First-principles data

crystal & system & functional & remark & energy of the final state relative to the neutral passivated site alone and a hole at the valence edge of In0.5Ga0.5As [eV] \\
\hline
Ga DB (As_2O back-bonded) near Al$_2$O$_3$/In$_{0.5}$Ga$_{0.5}$As(001) with cation termination & 0.5 Å into the In0.5Ga0.5As from interface 1, the upper cation-terminated (001) face of In0.5Ga0.5As against Al2O3, total charge +1, reaction: Ga-H → bare Ga + H in a nearby bond & HISS & one path at one site in one model; the bonds that change differ from those named; not checked against measurements & 0.50 \\